Simulation summary

* 4H-SiC (P63mc), Si on C's site next to Si on C's site, 4H polytype, charge +1, Cs symmetry, local vibrational mode: the highest of 3, in a phonon gap: r2SCAN share of the mode's kinetic energy (on a nearby Si, the higher in share of 2 such) 0.23, share of the mode's kinetic energy (on the defect's Si) 0.23, share of the mode's kinetic energy (on a Si 2.16 Å from the defect's Si, the higher in share of 2 such) 0.16, share of the mode's kinetic energy (on a nearby Si, the lower in share of 2 such) 0.11, share of the mode's kinetic energy (on a Si 2.16 Å from the defect's Si, the lower in share of 2 such) 0.05, share of the mode's kinetic energy (on a Si 2.17 Å from the defect's Si) 0.04
* wurtzite GaN (P63mc), Cd_Ga-Be_i complex, charge +1, C1 but nearly Cs symmetry, local vibrational mode: the 7th highest of 7, in a phonon gap: r2SCAN share of the mode's kinetic energy (on a Ga 2.29 Å from the defect's Be, the lower in share of 2 such) 0.04
* alpha-Al2O3, Y_Al-O_i complex, charge +1, C1 symmetry, local vibrational mode: the only one, mainly a stretch of O-O: r2SCAN share of the mode's kinetic energy (on an O 1.35 Å from the defect's O) 0.48, share of the mode's kinetic energy (on the defect's O) 0.48, angle of the motion from the c axis (for the defect's O) 76 degrees